Calculated properties

## clean TiC(100), ordered monolayer of the amine C8H19N (R-NH2 → RNH2*, R = octyl), molecules packed at 3.57 per nm², 1 to a cell
optB88-vdW on rev-vdW-DF2 geometries results
remark: not checked against measurements; noisy by about 0.05 eV
Φ$_{bare}$: 4.70 eV